{"formula": "indium zinc oxide (amorphous, 1 In per 1 Zn)", "case": "O atom (bonded to 3 In and 1 Zn; 2.62 Å from the defect) at interstitial H (charge -1; as H on metal; nearest metals Zn at 1.6 Å, Zn at 1.8 Å, In at 2.6 Å, In at 2.8 Å and Zn at 3.2 Å)", "xc": "r2SCAN", "remark": "not checked against measurements; a learned potential made the glass; usually not the lowest form at this charge; includes a lasting rearrangement of the glass; without the cell's charged background, about 0.2 eV higher per unit of positive charge; with the core hole its sign may differ", "initial-state O 1s binding-energy shift (relative to its element's mean in the defect-free film) [eV]": 0.07, "initial-state O 1s binding-energy shift (relative to the same atom without the defect) [eV]": 0.07}